Computed values

We ran WC on TiNb(110) (P4/mmm) (14.5-Å-thick slab) (remark: doubtful: it includes the strain energy of another functional's geometry) and found that its surface energy is 2.2 J/m². We ran BLYP on B incorporated on the C sublattice (next to 1 C) in YC₂ (C2/m) (1 out of 16) and found that its density of states within about 0.4 eV of the Fermi energy is 0.210 states/eV per atom. When HfV2P (Cmcm) is calculated with DFT-PBEsol, the density of states within about 0.2 eV of the Fermi energy is 0.496 states/eV per atom. When Pb₂SnSeTe₂(112̄0) (P3m1) (6.7-Å-thick slab) is calculated with hybrid DFT (HSE06), the average nearest-neighbour interatomic distance is 2.844 Å, the separation of the film's two opposite outermost atomic planes is 4.591 Å and the minimum interatomic distance is 2.524 Å. We ran DFT (LDA) on a sheet of ordered Hf₀.₅Ti₀.₅SSe (Pm) (1-layer slab) and found that its ionization energy is 5.7 eV. When AgSn₂Bi(010) (P2₁/m) (13.0-Å-thick slab) is calculated with TASK, the work function Φ is 4.1 eV. When a neutral N vacancy (site 2 of 5) in Zr5V2C2N5 (P1) (28-atom cell, from the pure elements) is calculated with hybrid DFT (HSE06) (remark: doubtful: it includes the strain energy of another functional's geometry), the defect formation enthalpy ΔHf is 2.5 eV. We ran BEEF-vdW on Mo incorporated on the vanadium sublattice in MgVO₃ (Cmcm) (1 out of 6) and found that its total magnetic moment per cell is 5.001 Bohr magnetons and its maximum spin magnetic moment on a single atom is 1.003 Bohr magnetons. When Y₂ScZn(110) (P4mm) (4.8-Å-thick slab) is calculated with WC, the density of states within about 0.2 eV of the Fermi energy is 1.308 states/eV per atom. When ScNb₂Si₂(100) (P4/mbm) (17.1-Å-thick slab) is calculated with DFT-PBEsol, the density of states within about 0.2 eV of the Fermi energy is 0.695 states/eV per atom. We ran PET-OMAD-S (machine-learned potential) on Rh₄Zn₃Sb (I4/mmm) and found that its heat of formation is -0.5 eV/atom. When Pt incorporated on the Ni sublattice (site 1 of 2) in Zr₂Ni₂P₃ (P1̄) (1 out of 8) is calculated with DFT (r2SCAN), the density of states within about 0.4 eV of the Fermi energy is 0.424 states/eV per atom.